Simulation summary

Crystal  Case  Functional  Remark  Result
Cd solute at the Σ9(221)[11̄0] STGB in fcc Al  solute coverage of one atom per 0.96 nm²  r²SCAN  not checked against measurements  FS segregation energy with the solute staying at the site exposed by cleavage, substitutional site in bulk Al as zero (negative = bound) -0.67 eV
Cu at the Al(111)/TiN(111) coincidence interface with Ti-terminated TiN  1 solute per 0.90 nm², 13:12 surface unit cell match, twist angle 16.1°, TiN strain -1.7% and -1.7%  r²SCAN  not checked against measurements; an idealized interface, with no sites tried inside the TiN; the fracture surfaces are metastable; a lower, rearranged form isn't counted; the conductor would break within itself first  E_seg,FS (solute, bulk Al substitutional site to Al fracture surface, negative if bound) -0.05 eV